First-principles data

Al(CH3CH(CH2)CH3)2I on D023-ZrAl3(110), Al-terminated; rev-vdW-DF2 (remark: some starts fell apart, so it may be short-lived); Al–I bond length in the adsorbate 2.85 Å